First-principles data

Within r2SCAN+D3(BJ)-ATM, LuGaAl2S6 [R3m] is found to have an average high-frequency dielectric constant of 5.278 and a mean long-wavelength refractive index of 2.297.